First-principles data

compound & symmetry & case & theory & remark & directionally averaged hole effective mass (harmonic mean) [m₀] \\
\hline
Cd3Be5S4Se4 & P3m1, No. 156 & at a pressure of 16 GPa & DFT-PBEsol & doubtful: the gap is so narrow that the bands may be inverted & 0.273 \\